G0W0@r2SCAN, before the exciton run on Na2SrSe2 (space group P-3m1) finished: calculated G₀W₀ quasiparticle gap (excitonic effects neglected) = 4.30 eV